Formula, Space group, Method, Formation enthalpy [eV per atom]
SrPb₅Te₆, C2/m, r2SCAN, -0.76